Computed values

Formula  Symmetry  Functional  O–H nearest-neighbor distance [angstrom]  N–H nearest-neighbor distance [angstrom]  C–H nearest-neighbor distance [angstrom]  C–O nearest-neighbor distance [angstrom]  C–N nearest-neighbor distance [angstrom]  Mn–O nearest-neighbor distance [angstrom]
C<sub>5</sub>H<sub>4</sub>MnN<sub>2</sub>O<sub>5</sub>  P2<sub>1</sub>, monoclinic  r2SCAN+rVV10  0.98  1.03  1.08  1.25  1.32  2.11